{"compound": "Ba4PN", "space_group": "P2/m", "method": "r2SCAN meta-GGA", "unit-cell edge length a [angstrom]": 7.596, "unit cell dimension b [angstrom]": 4.315, "c-axis length [angstrom]": 8.134, "ρ_calc [g/cm3]": 3.821, "mean nearest-neighbour distance [angstrom]": 2.867, "angle between the a and c axes of the conventional cell [degrees]": 104.4}
{"compound": "TaNb2Mo2Rh", "space_group": "I4mm", "system": "at 4 GPa", "method": "DFT (PBEsol)", "wavenumber of the lowest-lying optical phonon at the Brillouin zone centre (negative if imaginary) [1/cm]": 75.47}